Calculated properties

crystal; case; functional; remark; net GPC (Rh, 100 °C) [atoms/nm²]
Rh-on-Rh(111) thermal ALD with (C2H5C5H4)Rh(CO)2 dosed before O2 in each cycle; doses: 10 Pa for 2 s then 100 Pa for 10 s, with 5 s purges; a mean-field microkinetic model on rev-vdW-DF2 (worse than guessing on published processes); "this model missed its lab check; the model has no sink for the precursor's carbon, so any that stays limits growth; no growth of Rh, with solid C favoured; that may be false, as this functional puts deposition too far uphill"; 0.00